Formula & Space group & Theory & Lowest ω$_{opt}$(Γ) (< 0 if imaginary) [cm⁻¹] \\
\hline
Sn$_2$CaSrO$_6$ & #123 & SevenNet-l3i5+D3(BJ) (machine-learned potential) & -206.9 \\
ZrSnS4 & P2/m & PBE+D3(BJ) & 40.50 \\
SnSi3C4 & Amm2 & PBEsol & 152.3 \\
SnGeSi$_6$ & #160 & SevenNet-0 (machine-learned potential) & 107.8 \\